Simulation summary

With PBEsol, we obtain for the band of the Sn-O stretch of OH bonded to Hf and Sn (one mode per cell) at the reacting site after the step Sn-O-H* + HfCl4 → Sn-O-HfCl3* + HCl (earlier: SnCl4 binds at O-H and loses Cl as HCl, then H2O replaces the grafted group's Cl with OH, releasing HCl (three times)) on α-cristobalite SiO2(101) with 4.9 single silanols per nm² (1.6 nm² cell) (remark: not checked against measurements; the product may have lower forms; less sure, as it couples to atoms that were held; rough, from few k-points) a per-cell infrared absorption intensity summed over x and y in the surface plane of 82 km/mol.